Computed values

CuAg2Zn3 (P-62m) / r²SCAN / calculated bandgap energy 0.00 eV
Bi2MgTiO6 (P21/c) / an optimally tuned hybrid with spin-orbit coupling / calculated bandgap energy 3.08 eV